Computed values

β-Ga2O3 (C2/m) with Mo on 8.33% of the Ga sites (3.2×10²¹ cm⁻³), periodic array of neutral dopants, site beside 6 O, at the undoped r2SCAN lattice, no spin-orbit coupling / r2SCAN (remark: not checked against measurements) / theoretical mean energy of the second-lowest majority-spin impurity band in the gap (above the valence band edge): 2.74 eV / theoretical bottom of the second-lowest majority-spin impurity band in the gap (above the valence band edge): 2.62 eV / theoretical top of the second-lowest majority-spin impurity band in the gap (above the valence band edge): 2.84 eV / filling of the second-lowest majority-spin impurity band in the gap: 100 % / share on Mo of the second-lowest majority-spin impurity band in the gap: 79 % / contribution from atoms neighbouring the Mo impurity to the second-lowest-lying majority-spin defect band in the gap: 14 %
In-doped 3C-SiC (F-43m, 7.6×10²⁰ cm⁻³, 1.56% of C sites substituted), periodically doped with neutral impurities, r2SCAN cell parameters from before doping, excluding SOC / TASK on r2SCAN geometries (remark: not checked against measurements) / theoretical mean energy of the second-lowest majority-spin impurity band in the gap (above the valence band edge): 1.59 eV / theoretical bottom of the second-lowest majority-spin impurity band in the gap (above the valence band edge): 1.42 eV / theoretical top of the second-lowest majority-spin impurity band in the gap (above the valence band edge): 1.77 eV / filling of the second-lowest majority-spin impurity band in the gap: 100 % / share on In of the second-lowest majority-spin impurity band in the gap: 31 % / contribution from atoms neighbouring the In impurity to the second-lowest-lying majority-spin defect band in the gap: 24 %